When the band of the O-H stretch of OH bonded to Hf (the lower in wavenumber of 2 such; one mode per cell) at the reacting site after the step Hf-O-H* + SiH3(NiPr2) → Hf-O-SiH3* + HNiPr2 (earlier: HfCl4 binds at O-H and loses Cl as HCl, then H2O replaces the grafted group's Cl with OH, releasing HCl (three times)) on Q³ α-cristobalite SiO₂(101) surface (4.9 SiOH nm⁻²) (1.6 nm² cell) is calculated with PBEsol (remark: not checked against measurements; the product may have lower forms), the IR intensity per cell from the dynamic dipole normal to the surface is 19 km/mol.

We ran PBEsol on the band of the Si-Si stretch of SiH2 bonded to Cl and Si (mixed with the motion of the slab's own bonds; one mode per cell) at the reacting site after the step SiH3Cl(g) → SiH2Cl* + H* (at the two atoms of one dimer (bare Si and bare Si)) on silicon (001) (clean, 2x1 reconstruction) (2.4 nm² cell) (remark: not checked against measurements; the product may have lower forms; rough, from few k-points) and found that its infrared band strength per cell, summed over the two in-plane axes is 2.5 km/mol.

We ran PBEsol on the band of the scissor of NH2 bonded to Hf and Si (one mode per cell) at the reacting site after the step N-H* + Hf(NEtMe)4 → N-Hf(NEtMe)3* + HNEtMe on β-Si3N4(0001) with 6.0 NH2 and 6.0 NH per nm² (1.5 nm² cell) (remark: not checked against measurements; the product may have lower forms) and found that its IR intensity per cell from the dynamic dipole normal to the surface is 5.2 km/mol.